Mg₂Zn₃O₅ [R3m]
functional: DFT-PBEsol
mh* (harmonic average over directions): 0.722 m₀

Mg₂CdHgTe₄ [Cm], under biaxial strain of -0.75% in the (001) plane
functional: mBJ
mh* (harmonic average over directions): 0.375 m₀

CsSnClIBr [P4/mmm], +2.4% strain along [100], no Poisson relaxation
functional: DFT-PBE
mh* (harmonic average over directions): 0.070 m₀
σ_uniaxial (tensile > 0): 0.837 GPa

ScZnInO4 [R3m]
functional: r2SCAN+rVV10
mh* (harmonic average over directions): 1.894 m₀

ZrBr4 [P2/c], +3% biaxial strain in the (001) plane, other dimensions held
functional: optB86b-vdW
remark: doubtful
mh* (harmonic average over directions): 1.777 m₀

Li₂TaAsO₆ [P4/m]
functional: DFT-PBE
remark: doubtful
mh* (harmonic average over directions): 1.855 m₀

Si5GeN8 [Pm], +1.2% uniaxial strain along [010]
functional: GFN1-xTB (tight binding)
mh* (harmonic average over directions): 1.835 m₀
energy relative to the unstrained structure: 1.594 meV per atom
σ_uniaxial (tensile > 0): 3.667 GPa

ScCuS2 [P3m1]
functional: DFT-PBE
mh* (harmonic average over directions): 0.493 m₀

NaLiMg₂F₆ [Amm2], under an applied pressure of 10 GPa
functional: DFT-PBEsol
mh* (harmonic average over directions): 2.210 m₀

Sn3Ge3N8 [Pm], -2% biaxial strain in the (001) plane
functional: DFT-PBEsol
remark: doubtful
mh* (harmonic average over directions): 2.039 m₀

MgZnSi₂N₄ [P2₁], ε_[100] = -0.8%, uniaxial
functional: DFT-PBEsol
remark: doubtful
mh* (harmonic average over directions): 1.299 m₀

K₂FCl [P4/mmm]
functional: PBE+D3(BJ)
remark: doubtful
mh* (harmonic average over directions): 3.915 m₀

LiPSe₂ [Cc], under biaxial strain of +1.6% in the (100) plane
functional: DFT-PBE
mh* (harmonic average over directions): 0.718 m₀
energy relative to the unstrained structure: 1.769 meV per atom
avg. in-plane stress (+ = tension): 0.814 GPa

LiCH₃S₃ [Pna2₁]
functional: PBE+D3(BJ)
mh* (harmonic average over directions): 2.568 m₀

Ruddlesden–Popper Ba₃Zr₂O₇, [110], [001] shear strain component = +3%
functional: DFT-PBEsol
remark: doubtful
mh* (harmonic average over directions): 1.341 m₀

PbAu₂O₄ [I4₁/a]
functional: DFT-PBEsol
remark: doubtful: the gap is so narrow that the bands may be inverted
mh* (harmonic average over directions): 2.170 m₀